Formula; Case; Theory; Remark; Result
reaction AlH(N(CH3)2)2* → AlH(N(CH3)2)* + N(CH3)2* on Al-terminated Al3Ti(110); -; harmonic transition-state theory on rev-vdW-DF2; this method missed its lab check on barriers; "base-10 logarithm of the forward reaction rate constant in s⁻¹ at 200 °C 3.6; base-10 logarithm of the forward reaction rate constant in s⁻¹ at 300 °C 5.5; base-10 logarithm of the forward reaction rate constant in s⁻¹ at 400 °C 6.7; 300 °C reverse rate constant per site at unit coverages, log10(k/s⁻¹) 6.4; log10 of the reaction probability per gas-surface collision at 300 °C 0.0"
CH3N(CH2)NH2* dissociation to CH3NCH2* + NH2* on β-Mo2N(001) (Mo/N termination); -; harmonic transition-state theory on r2SCAN+rVV10//rev-vdW-DF2; the same calculation in rev-vdW-DF2 missed its lab check on barriers; "base-10 logarithm of the forward reaction rate constant in s⁻¹ at 200 °C 10.0; base-10 logarithm of the forward reaction rate constant in s⁻¹ at 300 °C 10.7; base-10 logarithm of the forward reaction rate constant in s⁻¹ at 400 °C 11.1; 300 °C reverse rate constant per site at unit coverages, log10(k/s⁻¹) -8.6"
transfer of PF2 from adsorbed Mo(PF2) to the Mo(110) surface, leaving a Mo adatom; -; harmonic transition-state theory on rev-vdW-DF2; "this method missed its lab check on barriers; the saddle has no imaginary mode on a rigid slab"; "base-10 logarithm of the forward reaction rate constant in s⁻¹ at 200 °C 10.7; base-10 logarithm of the forward reaction rate constant in s⁻¹ at 300 °C 11.0; base-10 logarithm of the forward reaction rate constant in s⁻¹ at 400 °C 11.2; 300 °C reverse rate constant per site at unit coverages, log10(k/s⁻¹) 10.4"
reaction Al(C2H5)3* → Al(C2H5)2* + C2H5* on Al-terminated θ-CuAl2(001) precovered with 15.7 Al per nm²; surface cell area 1.46 nm²; harmonic transition-state theory on optB88-vdW//rev-vdW-DF2; "the same calculation in rev-vdW-DF2 missed its lab check on clean surfaces' barriers; the surface itself rearranges; no saddle, as the path falls straight to the products; may be too fast, as any rise to the separated fragments isn't counted"; "base-10 logarithm of the forward reaction rate constant in s⁻¹ at 200 °C 11.7; base-10 logarithm of the forward reaction rate constant in s⁻¹ at 300 °C 11.9; base-10 logarithm of the forward reaction rate constant in s⁻¹ at 400 °C 12.0; log10 of the reaction probability per gas-surface collision at 300 °C 0.0"
PF3(a) → PF2(a) + F(a) on CoSi(100)-Co/Si; -; harmonic transition-state theory on optB88-vdW//rev-vdW-DF2; the same calculation in rev-vdW-DF2 missed its lab check on barriers; "base-10 logarithm of the forward reaction rate constant in s⁻¹ at 200 °C 4.2; base-10 logarithm of the forward reaction rate constant in s⁻¹ at 300 °C 5.7; base-10 logarithm of the forward reaction rate constant in s⁻¹ at 400 °C 6.7; 300 °C reverse rate constant per site at unit coverages, log10(k/s⁻¹) 7.7; log10 of the reaction probability per gas-surface collision at 300 °C 0.0"
the reaction Nb(CH3NCH2)(N(CH3)2)4* → Nb(N(CH3)2)4* + CH3NCH2* on Si-terminated NbSi2(10-12); -; harmonic transition-state theory on RPBE//rev-vdW-DF2; the barrier may be far too high, as the path may not begin at the reactant's lowest pose; "base-10 logarithm of the forward reaction rate constant in s⁻¹ at 200 °C 4.1; base-10 logarithm of the forward reaction rate constant in s⁻¹ at 300 °C 5.7; base-10 logarithm of the forward reaction rate constant in s⁻¹ at 400 °C 6.8; 300 °C reverse rate constant per site at unit coverages, log10(k/s⁻¹) -4.5"
Ni(CO)3* dissociation into Ni(CO)2* and CO* on the Ni/Si-terminated NiSi(111) surface; -; harmonic transition-state theory on RPBE//rev-vdW-DF2; -; "base-10 logarithm of the forward reaction rate constant in s⁻¹ at 200 °C 12.6; base-10 logarithm of the forward reaction rate constant in s⁻¹ at 300 °C 12.5; base-10 logarithm of the forward reaction rate constant in s⁻¹ at 400 °C 12.5; 300 °C reverse rate constant per site at unit coverages, log10(k/s⁻¹) 7.5"
the reaction IrCl3* + SiH3* → IrCl2* + SiH3Cl* on Si-terminated IrSi(011) (axes b < a < c); -; harmonic transition-state theory on RPBE//rev-vdW-DF2; "a bond is so stretched that an adsorbate may be little more than its pieces; the path may rise further; the path may not begin at the reactant's pose; only an estimate, as no saddle converged"; "log10 of the forward rate constant in s⁻¹ at 200 °C, per site at unit coverages 9.3; log10 of the forward rate constant in s⁻¹ at 300 °C, per site at unit coverages 10.3; log10 of the forward rate constant in s⁻¹ at 400 °C, per site at unit coverages 11.1"
CH3C(CH)CH3(ads) → CH3C(C)CH3(ads) + H(ads) on the Rh(111) surface; -; harmonic transition-state theory on optB88-vdW//rev-vdW-DF2; the same calculation in rev-vdW-DF2 missed its lab check on barriers; "base-10 logarithm of the forward reaction rate constant in s⁻¹ at 200 °C 12.3; base-10 logarithm of the forward reaction rate constant in s⁻¹ at 300 °C 12.4; base-10 logarithm of the forward reaction rate constant in s⁻¹ at 400 °C 12.6; 300 °C reverse rate constant per site at unit coverages, log10(k/s⁻¹) 7.5"
step in which adsorbed Hf(NH)Cl4 and adsorbed H react to give adsorbed Hf(NH)Cl3 and adsorbed HCl on Hf/N-terminated HfN(100); -; harmonic transition-state theory on r2SCAN+rVV10//rev-vdW-DF2; "the same calculation in rev-vdW-DF2 missed its lab check on barriers; the program warned about an electronic state; only an estimate, as no saddle converged; a reactant or product has no intact minimum"; "log10 of the forward rate constant in s⁻¹ at 200 °C, per site at unit coverages -19.9; log10 of the forward rate constant in s⁻¹ at 300 °C, per site at unit coverages -14.0; log10 of the forward rate constant in s⁻¹ at 400 °C, per site at unit coverages -9.9"
the reaction NH3* → NH2* + H* on Ru(0001) precovered with 7.9 O per nm²; 1.02 nm² cell; harmonic transition-state theory on rev-vdW-DF2; this method missed its lab check on clean surfaces' barriers; "base-10 logarithm of the forward reaction rate constant in s⁻¹ at 200 °C -3.1; base-10 logarithm of the forward reaction rate constant in s⁻¹ at 300 °C -0.2; base-10 logarithm of the forward reaction rate constant in s⁻¹ at 400 °C 1.9; 300 °C reverse rate constant per site at unit coverages, log10(k/s⁻¹) 5.8; log10 of the reactive uptake coefficient at 300 °C, excluding site blocking by the layer -4.6"
CH2NH(ads) → CH2N(ads) + H(ads) on tetragonal MoSi2(110) (Mo/Si termination); -; harmonic transition-state theory on RPBE//rev-vdW-DF2; -; "base-10 logarithm of the forward reaction rate constant in s⁻¹ at 200 °C 0.7; base-10 logarithm of the forward reaction rate constant in s⁻¹ at 300 °C 3.0; base-10 logarithm of the forward reaction rate constant in s⁻¹ at 400 °C 4.7; 300 °C reverse rate constant per site at unit coverages, log10(k/s⁻¹) 0.8; log10 of the reaction probability per gas-surface collision at 300 °C -4.6"